{"compound": "reaction Ir(CH2CHCHCH2)(Cp)* → Ir(cyclo[CCHCHCHCH])(CH2CHCHCH2)* + H* on Ir(211) precovered with 7.7 NH per nm²", "system": "1.82 nm² cell", "method": "optB88-vdW//rev-vdW-DF2", "remark": "the same calculation in rev-vdW-DF2 missed its lab check on clean surfaces' barriers; any barrier to entering the layer is left out", "TS energy vs. gas-phase reactant [eV]": -0.67}
{"compound": "dissociation of adsorbed SiH4 into adsorbed SiH3 and adsorbed H on the Si-terminated (011) surface of PtSi (b < a < c setting) precovered with 15.8 Si per nm²", "system": "1.58 nm² cell", "method": "RPBE//rev-vdW-DF2", "remark": "the search may have missed a lower arrangement of the layer", "TS energy vs. gas-phase reactant [eV]": 0.75, "transition-state destabilization relative to the clean surface, both energies referenced to the gas (positive = less stable) [eV]": 0.09}
{"compound": "reaction Ru(CH2CHCHCH2)(PhEt)* → Ru(cyclo[C(CH2CH2)CHCHCHCHCH])(CH2CHCHCH2)* + H* on Ru(10-15) precovered with 5.9 NH per nm²", "system": "1.69 nm² cell, PhEt: ethylbenzene", "method": "rev-vdW-DF2", "remark": "this method missed its lab check on clean surfaces' barriers; the barrier may be far too high, as the path may not begin at the reactant's lowest pose; the layer rearranges into a higher form than its reference, and a lower one may exist; the search may have missed a lower arrangement of the layer", "TS energy vs. gas-phase reactant [eV]": -1.89}
{"compound": "the reaction Ni(EtCp)2* → Ni(cyclo[C(CHCH3)CHCHCHCH])(EtCp)* + H* on Ni/Si-terminated NiSi(111) precovered with 2.6 N(CH3)2 per nm²", "system": "1.54 nm² cell", "method": "r2SCAN+rVV10//rev-vdW-DF2", "remark": "the same calculation in rev-vdW-DF2 missed its lab check on clean surfaces' barriers; any barrier to entering the layer is left out", "TS energy vs. gas-phase reactant [eV]": -0.30}
{"compound": "surface reaction H2O_ads → OH_ads + H_ads on Mo(321) with 9.0 × 10¹⁴ cm⁻² of preadsorbed CO", "system": "1.11 nm² cell", "method": "optB88-vdW//rev-vdW-DF2", "remark": "the same calculation in rev-vdW-DF2 missed its lab check on clean surfaces' barriers; the layer has a lower arrangement that the search missed; the layer rearranges into a higher form than its reference, and a lower one may exist; the search may have missed a lower arrangement of the layer; any barrier to entering the layer is left out", "TS energy vs. gas-phase reactant [eV]": -0.11}
{"compound": "the reaction Al(C2H5)3* → Al(C2H5)2* + C2H5* on Al-terminated γ-TiAl(110) precovered with 6.6 C2H5 per nm²", "system": "1.37 nm² cell", "method": "rev-vdW-DF2", "remark": "this method missed its lab check on clean surfaces' barriers; the barrier may be too high, as the path starts above the reactants' lowest state; the saddle has no imaginary mode on a rigid slab; the surface itself rearranges; the layer rearranges into a higher form than its reference, and a lower one may exist; may include a further rebuilding of the surface", "TS energy vs. gas-phase reactant [eV]": 2.42}
{"compound": "reaction Rh(C2H4)2(acac)* → Rh(C2H4)(acac)* + C2H4* on Rh(111) precovered with 10.2 O per nm²", "system": "1.57 nm² cell, acac: acetylacetonate", "method": "RPBE//rev-vdW-DF2", "remark": "any barrier to entering the layer is left out", "TS energy vs. gas-phase reactant [eV]": 1.14}
{"compound": "Co(CH2CHCH2)(CO)3* dissociation to Co(CH2CHCH2)(CO)2* and CO* on the Si-terminated CoSi2(111) surface at a precoverage of 8.1 H nm⁻²", "system": "1.49 nm² cell", "method": "rev-vdW-DF2", "remark": "this method missed its lab check on clean surfaces' barriers; the layer has a lower arrangement that the search missed; any barrier to entering the layer is left out", "TS energy vs. gas-phase reactant [eV]": -1.07}
{"compound": "Al(CH3)2Cl* → Al(CH3)2* + Cl* step on Al-terminated Al3Ti(110) at a CH3 precoverage of 8.6 nm⁻²", "system": "1.4 nm² cell", "method": "r2SCAN+rVV10//rev-vdW-DF2", "remark": "the same calculation in rev-vdW-DF2 missed its lab check on clean surfaces' barriers; the layer has a lower arrangement that the search missed; the saddle has no imaginary mode on a rigid slab; the surface itself rearranges; the layer rearranges into a lower form than its reference; the layer is metastable; a reactant or product has no intact minimum", "TS energy vs. gas-phase reactant [eV]": 2.21}
{"compound": "SiBrI3* dissociation into SiI3* and Br* on the Si-terminated C49-TiSi2(021) surface (a < c < b)", "method": "RPBE//rev-vdW-DF2", "remark": "a lower path, on which other bonds change too, may exist; further bonds break past the saddle", "TS energy vs. gas-phase reactant [eV]": 0.90}
{"compound": "reaction CoCp(CO)2* → Co(cyclo[CCHCHCHCH])(CO)2* + H* on Co/Si-terminated CoSi(100) precovered with 14.1 Si per nm²", "system": "1.56 nm² cell", "method": "r2SCAN+rVV10//rev-vdW-DF2", "remark": "the same calculation in rev-vdW-DF2 missed its lab check on clean surfaces' barriers; the barrier may be too high, as the path starts above the reactants' lowest state; the surface itself rearranges; the slab's lower magnetic state isn't used", "TS energy vs. gas-phase reactant [eV]": 0.07}
{"compound": "Si3H8* dissociation to SiH3SiH2SiH2* + H* over Si-precovered, Si-terminated NiSi2(111) (15.6 adatoms/nm²)", "system": "1.15 nm² cell", "method": "RPBE//rev-vdW-DF2", "TS energy vs. gas-phase reactant [eV]": 1.23, "transition-state destabilization relative to the clean surface, both energies referenced to the gas (positive = less stable) [eV]": 0.07}